Formula & Symmetry & Case & Method & Remark & Result \\
\hline
amorphous In-Ga oxide (In:Ga = 1:2) & - & Ga atom (with a share of the trapped electrons; neighbours O at 1.90, 1.91 and 1.92 Å; nearest metal In at 2.68 Å; 2.62 Å from the defect) at an O vacancy holding one H (charge -1; as H on metal; the missing O was bonded to 3 Ga; nearest metals Ga at 2.0 Å, Ga at 2.0 Å, Ga at 2.6 Å, In at 3.2 Å and Ga at 3.3 Å) & r²SCAN & such values missed their lab check; a learned potential made the glass; metals trap two of the electrons, and in HSE06 such forms are almost never as stable as charge +1 & quadrupole coupling C_Q of ⁷¹Ga -11.8 MHz; field-gradient asymmetry η 0.37 \\
reaction Co(tmeda)Cl2* → CoCl2* + tmeda* on Co/Si-terminated CoSi(100) precovered with 5.1 CH3 per nm² & - & 1.56 nm² cell, tmeda: tetramethylethylenediamine & r²SCAN+rVV10//rev-vdW-DF2 & the same calculation in rev-vdW-DF2 missed its lab check on clean surfaces' barriers; the energy of spin polarization is rev-vdW-DF2's; no saddle was found on the path; the slab's lower magnetic state isn't used; may be off by tenths of an eV, from the treatment of spin & energy of the proposed path's top above the adsorbed reactant 0.43 eV \\
Cl-terminated Ge(100)-(2×1) (one Cl on each dimer atom) after adsorption of 6.3 O per nm² & - & in-plane supercell area: 1.28 nm2 & HSE06//r²SCAN+rVV10 & a rebuilt layer, which a real surface needn't reach; r2SCAN+rVV10 missed its lab check on level shifts & shift of the vacuum level from the unmodified surface (against the potential deep in the slab) -0.01 eV \\
Sn-substituted InSb (F-43m, 6.25% Sn occupancy on the In site, 9.0×10²⁰ cm⁻³) & - & periodic doping, neutral charge state, lattice vectors held at pristine r2SCAN+rVV10 values, SOC off & LAK on r²SCAN geometries & the same calculation in HSE06 missed its lab check; the sampled k-points may miss some valleys & rise of the absorption edge (undoped host with as many electrons in jellium) 1.058 eV; optical effective mass (undoped host with as many electrons in jellium) 0.209 m_e; unscreened plasma energy (undoped host with as many electrons in jellium) 2.44 eV \\
gas-phase dissociative electron attachment e⁻ + VCl3(NHtBu) → VCl2(NHtBu)⁻ (rearranged) + Cl & - & - & r²SCAN-D4//ωB97X-D3(BJ) & not checked against measurements & thermochemical threshold energy at 0 K 2.09 eV \\
monoclinic HfO2 & P21/c & Ni on Hf's site, charge -2, 2 unpaired electrons & r²SCAN + T-matrix & not checked against measurements; the defect's scattering is probably a little low; a charged defect's resonance can depend on the cell's size; leaves out scattering by the defect's spin or reorientation; the host's anharmonic force constants fit less well than usual & lowest resonant phonon-scattering frequency (sharp or broad, from the scattering phase shifts) 4.3 THz \\
a-InGaZnO4 obtained at a quenching rate of 270 K ps⁻¹ & - & In atom (with a share of the trapped electrons; neighbours O at 2.14, 2.20, 2.23 and 2.23 Å; nearest metal Zn at 2.58 Å; 1.97 Å from the defect) at an O vacancy with one H 3.0 Å away (charge -1; as H on metal; the missing O was bonded to 1 In, 1 Ga and 1 Zn; the metals nearest to the vacant site are Zn at 1.6 Å, In at 2.0 Å, Ga at 2.5 Å, Zn at 3.1 Å and Zn at 3.5 Å) & HSE06 on r²SCAN geometries & such values missed their lab check, which had only other elements; a learned potential made the glass; it may ionize in a larger cell; metals trap two of the electrons, and in HSE06 such forms are almost never as stable as charge +1; includes a lasting rearrangement of the glass & quadrupole coupling C_Q of ¹¹⁵In 387 MHz; field-gradient asymmetry η 0.62 \\
HfZrO4 (HZO) & No. 7 & point defect Fe_Hf, total magnetic moment 5 μB for q = -1 and 4 μB for q = -2 & DD-r²SCAN & - & mass-weighted displacement ΔQ between the charge states (-1/-2) 1.68 amu^½ Å; largest displacement of an atom between the charge states (-1/-2) 0.18 Å \\
amorphous In-Zn oxide (In:Zn = 1:2) & - & O atom (neighbours Zn at 2.02 Å (which has 4 O), In at 2.12 Å (5 O), Zn at 2.16 Å (5 O), In at 2.19 Å (4 O); 2.85 Å from the defect) at an O vacancy (charge 0; the missing O was bonded to 2 In and 1 Zn; nearest metals Zn at 1.6 Å, In at 1.7 Å, In at 1.8 Å, In at 3.3 Å and Zn at 3.6 Å) & r²SCAN & not checked against measurements; a learned potential made the glass; with the core hole its sign may differ & initial-state O 1s binding-energy shift (relative to its element's mean in the defect-free film) 0.46 eV; initial-state O 1s binding-energy shift (relative to the same atom without the defect) 0.28 eV \\
pristine bixbyite-type In2O3(111) & - & C atom (bonded to 2 H, O and C) of intact adsorbed EtOH, θ = 0.56 nm⁻² & HSE06 ΔSCF on r²SCAN+rVV10 geometries & - & core-level C 1s binding energy (from the vacuum level of the adsorbate-free surface, calibrated to one measured line) 292.15 eV \\
Si2H6* → SiH3SiH2* + H* over Ni-terminated δ-Ni2Si(100) (axes b < a < c) in the presence of 5.7 Cl per nm² & - & periodic surface cell of 1.05 square nanometres & rev-vdW-DF2 & this method missed its lab check on clean surfaces' barriers; the barrier may be too high, as the path starts above the reactants' lowest state; the saddle has no imaginary mode on a rigid slab & energy of the transition state relative to the gas-phase reactant -1.08 eV; energy of the transition state less that on the clean surface, both relative to the gas 1.91 eV \\
gas-phase reaction Rh(CH3O)Cl2 + CH3OH → Rh(CH3O)2Cl + HCl & - & - & collision-limit rate theory on ωB97M-V//ωB97X-D3(BJ) & this method missed its lab check on rates; no saddle was found, and the real rate may be far lower & log10 of an upper bound on the rate constant in cm³ molecule⁻¹ s⁻¹ (100 °C, high-pressure limit) -14.6; log10 of an upper bound on the rate constant in cm³ molecule⁻¹ s⁻¹ (200 °C, high-pressure limit) -13.7; log10 of an upper bound on the rate constant in cm³ molecule⁻¹ s⁻¹ (300 °C, high-pressure limit) -13.1; log10 of an upper bound on the rate constant in cm³ molecule⁻¹ s⁻¹ (400 °C, high-pressure limit) -12.7 \\